First-principles data

one-shot HSE06 on r2SCAN+rVV10 orbitals and geometries run on vacuum-separated HfO2 (001) slab containing 6 cation planes and constructed from the non-centrosymmetric orthorhombic structure (space group Pca2_1), polar axis c, 1×2 cell, with 2 × (OH⁻ added on the positive face and H⁺ added on the negative face), doped with 1 Y for Hf and 1 interstitial H per 52 Å² cell, dopants in the outermost cation layer at the polarization's positive face (remark: the same calculation in r2SCAN+rVV10 missed its lab check; includes a lasting rearrangement of the host with the dopants in the middle) finished: segregation energy from the film's middle (negative if favorable) = -1.175 eV per Y